{"formula": "Ru2TiSc", "sg": "P4/mmm", "xc": "r2SCAN", "average volume of scandium atoms by Bader partitioning [Å3]": 9.8, "average volume of titanium atoms by Bader partitioning [Å3]": 9.3, "average volume of ruthenium atoms by Bader partitioning [Å3]": 21.0}
{"formula": "PtWTi2", "sg": "P4/mmm", "xc": "r2SCAN", "average volume of titanium atoms by Bader partitioning [Å3]": 9.6, "average volume of tungsten atoms by Bader partitioning [Å3]": 21.0, "average volume of platinum atoms by Bader partitioning [Å3]": 22.4}
{"formula": "Al3CoHf3Si2", "sg": "P-62m", "xc": "r2SCAN", "Co spin moment magnitude (with SOC) [μ_B]": 0.78, "total spin magnetic moment with spin-orbit coupling [μB per formula unit]": 1.14}
{"formula": "SnCaLi2", "sg": "Fm-3m", "xc": "r2SCAN", "D(EF) with spin-orbit interaction [per eV per atom]": 0.03}